Simulation summary

CaCoSi₂O₆ pyroxene by PBEsol => avg. distance from Co to its 6 NNs 2.080 Å
Li₃InCo₂O₆ (C2/m) by PBEsol => avg. distance from Co to its 6 NNs 1.945 Å, avg. distance from In to its 6 NNs 2.140 Å